| Formula | Functional | Remark | Energy of dissociation at 0 K [eV] |
|---|---|---|---|
| gas-phase elimination of an atomic iodine anion from YI2⁻ to leave YI | ωB97M-V//ωB97X-D3(BJ) | not checked against measurements | 2.34 |
| gas-phase dissociation AlMe2(CH2SiMe3)⁺ → AlMe(CH2SiMe3) + CH3⁺ | ωB97M-V//ωB97X-D3(BJ) | not checked against measurements | 5.18 |
| gas-phase elimination of an atomic oxygen anion from RuO2I2⁻ to leave RuOI2 | ωB97M-V//ωB97X-D3(BJ) | not checked against measurements; unsure, as CCSD(T) disagrees; a ground state's spin is unsure | 5.80 |
| the gas-phase dissociation MoCpH(CO)2⁺ → MoCpH(CO) + CO⁺ | ωB97M-V//ωB97X-D3(BJ) | not checked against measurements | 9.08 |